DFT results

With rev-vdW-DF2, we obtain for H₂ adsorbed on Rh(211) precovered with hexafluoroacetylacetonate at 2.2 per nm² (1.78 nm² cell, hfac: hexafluoroacetylacetonate) (remark: this method missed its lab check on clean surfaces; it may split as it lands; the search may have missed a lower arrangement of the layer; the clean surface's cell may differ in width) an E_ads − E_ads(clean surface), positive if weaker of 0.26 eV.